Calculated properties

- InAl4N5 (space group Cmc21), (010) surface: r²SCAN γ_surf 2.15 J m⁻²
- NaAlO2 (space group Cm), (100) surface: r²SCAN γ_surf 1.26 J m⁻²